First-principles data

r²SCAN ΔSCF predicts that a-InZnO (In:Zn = 1:1) (defect-free) (remark: such values missed their lab check; a learned potential made the glass) has a change in the mean binding-energy difference O 1s less Zn 2p (relative to crystalline ZnO, highest of 7 quenched samples) of -0.45 eV and a scatter (1σ) of the change in the mean binding-energy difference O 1s less Zn 2p (over 7 quenched samples) of 0.05 eV.